H_i in a-In₂O₃, mean over samples by HISS (remark: a learned potential made the glass; the activation energy is too high, to judge by measurements) → percolation threshold energy for long-range hopping above the most stable site, charge state +1 1.43 eV
oxygen vacancy in amorphous In–Ga–Zn–O (In:Ga:Zn = 1:3:2), mean over samples by DFT (r2SCAN) (remark: a learned potential made the glass; not checked against measurements) → percolation threshold energy for long-range hopping above the most stable site, charge state +2 1.53 eV
H interstitial in amorphous In-Zn-O (In:Zn = 2:1), mean over samples by DFT (r2SCAN) (remark: a learned potential made the glass; the activation energy is too high, to judge by measurements) → percolation threshold energy for long-range hopping above the most stable site, charge state +1 1.35 eV
interstitial H in amorphous InGaZnO4 (cooled at 3 K/ps), 168-atom sample no. 8 by HISS (remark: a learned potential made the glass; the activation energy is too high, to judge by measurements) → percolation threshold energy for long-range hopping above the most stable site, charge state +1 1.21 eV
H at an interstitial site in amorphous In-Ga-Zn oxide (In:Ga:Zn = 10:1:1 at. ratio), 177-atom sample no. 6 by DD-PBE0 (remark: a learned potential made the glass; the activation energy is too high, to judge by measurements) → percolation threshold energy for long-range hopping above the most stable site, charge state +1 1.46 eV
oxygen vacancy in amorphous In–Ga–Zn–O (In:Ga:Zn = 5:1:6), 162-atom sample no. 1 by hybrid DFT (HSE06) (remark: a learned potential made the glass; not checked against measurements; the highest saddle's energy is only estimated) → percolation threshold energy for long-range hopping above the most stable site, charge state +2 1.22 eV
H interstitial in amorphous In-Zn-O (In:Zn = 1:3), 153-atom sample no. 2 by DFT (r2SCAN) (remark: a learned potential made the glass; the activation energy is too high, to judge by measurements) → percolation threshold energy for long-range hopping above the most stable site, charge state +1 1.49 eV
H interstitial in amorphous Ga-Zn-O (Ga:Zn = 1:5), 150-atom sample no. 1 by hybrid DFT (HSE06) (remark: a learned potential made the glass; the activation energy is too high, to judge by measurements) → percolation threshold energy for long-range hopping above the most stable site, charge state +1 1.44 eV
oxygen vacancy in amorphous In–Ga–Zn–O (In:Ga:Zn = 3:1:1), 168-atom sample no. 5 by HISS (remark: a learned potential made the glass; not checked against measurements; corrected for the glass's own relaxation) → percolation threshold energy for long-range hopping above the most stable site, charge state +2 1.10 eV
H at an interstitial site in amorphous In-Ga-Zn oxide (In:Ga:Zn = 1:3:6 at. ratio), mean over samples by DFT (r2SCAN) (remark: a learned potential made the glass; the activation energy is too high, to judge by measurements) → percolation threshold energy for long-range hopping above the most stable site, charge state +1 1.18 eV
interstitial H in amorphous In-Ga-Zn oxide (In:Ga:Zn = 1:2:1), mean over samples by HSE06 (relaxed in HSE06) (remark: a learned potential made the glass; the activation energy is too high, to judge by measurements) → percolation threshold energy for long-range hopping above the most stable site, charge state +1 1.37 eV
oxygen vacancy in amorphous In–Ga–Zn–O (In:Ga:Zn = 2:1:3), 162-atom sample no. 7 by DFT (r2SCAN) (remark: a learned potential made the glass; not checked against measurements) → percolation threshold energy for long-range hopping above the most stable site, charge state +2 1.45 eV
H at an interstitial site in amorphous In-Ga-Zn oxide (In:Ga:Zn = 4:1:1 at. ratio), 174-atom sample no. 7 by DFT (r2SCAN) (remark: a learned potential made the glass; the activation energy is too high, to judge by measurements; corrected for the glass's own relaxation) → percolation threshold energy for long-range hopping above the most stable site, charge state +1 1.11 eV
an O vacancy in amorphous In-Ga-Zn oxide (In:Ga:Zn = 5:1:3), 168-atom sample no. 5 by HSE06 (relaxed in HSE06) (remark: a learned potential made the glass; not checked against measurements) → percolation threshold energy for long-range hopping above the most stable site, charge state +2 1.38 eV
interstitial H in amorphous In-Ga oxide (In:Ga = 1:2), 180-atom sample no. 8 by HISS (remark: a learned potential made the glass; the activation energy is too high, to judge by measurements; the highest saddle's energy is only estimated) → percolation threshold energy for long-range hopping above the most stable site, charge state +1 2.06 eV
H interstitial in amorphous In-Ga-O (In:Ga = 1:1), 180-atom sample no. 1 by HSE06 (relaxed in HSE06) (remark: a learned potential made the glass; the activation energy is too high, to judge by measurements; the highest saddle's energy is only estimated) → percolation threshold energy for long-range hopping above the most stable site, charge state +1 1.46 eV
oxygen vacancy in amorphous mixed In–Zn oxide, metal ratio In:Zn = 1:5, 150-atom sample no. 2 by DFT (r2SCAN) (remark: a learned potential made the glass; not checked against measurements; a lower path may be missing) → percolation threshold energy for long-range hopping above the most stable site, charge state +2 1.69 eV
H interstitial in amorphous In-Zn-O (In:Zn = 1:2), 156-atom sample no. 6 by DD-PBE0 (remark: a learned potential made the glass; the activation energy is too high, to judge by measurements) → percolation threshold energy for long-range hopping above the most stable site, charge state +1 1.37 eV
H at an interstitial site in amorphous In-Ga-Zn oxide (In:Ga:Zn = 1:1:4 at. ratio), 156-atom sample no. 2 by HISS (remark: a learned potential made the glass; the activation energy is too high, to judge by measurements) → percolation threshold energy for long-range hopping above the most stable site, charge state +1 1.57 eV
oxygen vacancy in amorphous mixed Ga–Zn oxide, metal ratio Ga:Zn = 1:1, 162-atom sample no. 4 by HSE06 (relaxed in HSE06) (remark: a learned potential made the glass; not checked against measurements; corrected for the glass's own relaxation) → percolation threshold energy for long-range hopping above the most stable site, charge state +2 1.98 eV
H interstitial in amorphous In-Ga-O (In:Ga = 1:5), 180-atom sample no. 4 by DD-PBE0 (remark: a learned potential made the glass; the activation energy is too high, to judge by measurements) → percolation threshold energy for long-range hopping above the most stable site, charge state +1 1.47 eV
H interstitial in amorphous In-Ga-O (In:Ga = 2:1), mean over samples by DD-PBE0 (remark: a learned potential made the glass; the activation energy is too high, to judge by measurements) → percolation threshold energy for long-range hopping above the most stable site, charge state +1 1.39 eV
an O vacancy in amorphous Ga-Zn oxide (Ga:Zn = 2:1), 168-atom sample no. 3 by DD-PBE0 (remark: a learned potential made the glass; not checked against measurements) → percolation threshold energy for long-range hopping above the most stable site, charge state +2 1.87 eV
H at an interstitial site in amorphous In-Ga-Zn oxide (In:Ga:Zn = 2:1:2 at. ratio), 161-atom sample no. 6 by hybrid DFT (HSE06) (remark: a learned potential made the glass; the activation energy is too high, to judge by measurements) → percolation threshold energy for long-range hopping above the most stable site, charge state +1 1.44 eV